HSE06 hybrid DFT predicts that LiZnAsO4 (Pnma) has a calculated energy gap of 4.81 eV.

r²SCAN+rVV10 predicts that the (110) surface of BaSrPdTiO6 (F-43m) has an ionization energy of 6.08 eV.

r2SCAN meta-GGA predicts that the (010) surface of Y4Pt9Al24 (Amm2, #38) has a work function φ of 4.28 eV.

r²SCANh gives Fe2W2MoO12 (Pbcn, #60) a calculated energy gap of 3.57 eV.

r2SCAN meta-GGA gives Ta3Be2Si (Fddd) an elastic shear modulus of 145 GPa and a Young's modulus (Y) of 354 GPa.

r²SCAN+rVV10 gives the (110) surface of Li2Mg2Hg3Al2S9 (Cm, #8) an E_surf of 0.62 J m-2.

HSEsol predicts that Ba16CuAl6NbSb8S40 (P1, #1) has a formation energy of -1.52 eV atom⁻¹.

In experiments on Zn(OH)2 (P-3m1), the density is 4 g/cm³ (CdI2 type (C6), high-pressure form, powder, synthesised above 120 kbar at 400 C). r²SCAN+rVV10 predicts that Zn(OH)2 (P-3m1) has a volumetric mass density of 4.18 g cm⁻³, an E_hull (compound itself excluded from the hull) of 16 meV per atom and a cohesive energy per atom of 3.70 eV atom⁻¹.

BEEF-vdW, on RPBE's structures predicts that the (01-11) surface of Fe2Al (P-3m1) has an adsorption energy ΔE_H calculated with the BEEF-vdW functional of -0.32 eV, an adsorption energy ΔE_Cl calculated with the BEEF-vdW functional of -1.32 eV and a BEEF-vdW adsorption energy difference (H minus Cl) of 0.99 eV.

r²SCAN+rVV10 predicts that Mg12Zn3MoTe16 (I-42m, #121) has a cell volume per atom of 32.3 Å3/atom.

r2SCAN meta-GGA predicts that Ti4GeSi3 (P21/m, #11) has an elastic shear modulus of 99 GPa and a Young's modulus (Y) of 243 GPa.

r2SCAN meta-GGA predicts that the (11-20) surface of Ac2Ti3O9 (P-3m1, #164) has an E_surf of 1.16 J m-2.

r2SCAN meta-GGA predicts that the neutral palladium vacancy in Pt2PdSi (Pnma, #62) (Pd-rich) has a formation enthalpy of 1.09 eV.

r2SCAN meta-GGA predicts that La6TeO12 (R-3, #148) has a volumetric mass density of 6.23 g cm⁻³ and a cohesive energy per atom of 6.43 eV atom⁻¹.

r²SCANh predicts that Sr3Pr4O9 (P-3m1, #164) has a volumetric mass density of 6.08 g cm⁻³ and an E_hull (compound itself excluded from the hull) of 22 meV per atom.

r2SCAN meta-GGA gives SrS2O7 (Pa-3, #205) an elastic shear modulus of 9 GPa and a Young's modulus (Y) of 26 GPa.

r2SCAN meta-GGA gives K3Co12Sn2As34 (C2/m, #12) a compression modulus of 115 GPa.

HSEsol predicts that GdAg15Al7[BO3(OH)](BO4)7 (P1, #1) has a volumetric mass density of 6.25 g cm⁻³ and an E_hull (compound itself excluded from the hull) of 99 meV per atom.

r²SCAN+rVV10 gives the (001) surface of NiV2O6 (C2/m) an ionization potential (semilocal DFT) of 6.78 eV and a CBM depth below vacuum (semi-local functional) of 4.86 eV.

r2SCAN meta-GGA gives MnIrPd (P4/nmm, #129) an elastic shear modulus of 100 GPa and a Young's modulus (Y) of 254 GPa.

r2SCAN meta-GGA predicts that the (10-10) surface of Zr30BeIn4CBi18 (P-31m) has an E_surf of 0.97 J m-2.

r2SCAN meta-GGA gives PbIn32Sn8S31 (R3, #146) a compression modulus of 30 GPa.

G0W0@r²SCAN (with r²SCAN's spin-orbit coupling added) predicts that LiZn2AlTe4 (I-42m) has a calculated lowest direct G₀W₀ quasiparticle gap including SOC of 2.75 eV and a calculated difference between the direct and fundamental band gaps (G0W0+SOC) of 0.00 eV.

r2SCAN meta-GGA gives MnPt (Pnma, #62) a compression modulus of 162 GPa.